When the reaction Ru(tmm)(CO)3* → Ru(CO)3* + tmm* on Ru(0001) precovered with 10.1 H per nm² (1.59 nm² cell, tmm: trimethylenemethane) is calculated with harmonic transition-state theory on rev-vdW-DF2 (remark: this method missed its lab check on clean surfaces' barriers; the search may have missed a lower arrangement of the layer; DFT didn't follow the whole path; may be too fast, as any rise to the separated fragments isn't counted), the log10 of the probability of reaction per impinging gas molecule at 300 °C, provided the layer does not block it is 0.0.

We ran harmonic transition-state theory on optB88-vdW//rev-vdW-DF2 on N2H4* → 2 NH2* on F-precovered Mo(110) (10.7 F/nm²) (slab area 1.12 × 10⁻¹⁴ cm² per cell) (remark: the same calculation in rev-vdW-DF2 missed its lab check on clean surfaces' barriers; the layer has a lower arrangement that the search missed; any barrier to entering the layer is left out) and found that its log10 of the probability of reaction per impinging gas molecule at 300 °C, provided the layer does not block it is 0.0.